Compound, Symmetry, Case, Theory, Remark, Result
ordered Hf0.75Zr0.25N, "Pmmm, No. 47", "carbon-for-nitrogen substitution (site 1 of 3), dopant: C, 25%", WC, -, density of states within about 0.4 eV of the Fermi energy 0.278 states/eV per atom
GeSb2STe3, "R3m, No. 160", "2D form, number of layers: 1", PBE, doubtful: it includes the strain energy of another functional's geometry, ΔHf -0.10 eV atom⁻¹
RuZr, -, "(110) slab, thickness t ≈ 11 Å", PBEsol, -, calculated energy gap 0.00 eV
ordered SnS1.25Se0.75, "Pm, No. 6", -, MACE-MPA-0+D3(BJ) (machine-learned potential), without LO-TO splitting, highest Γ-point phonon frequency 306 cm^-1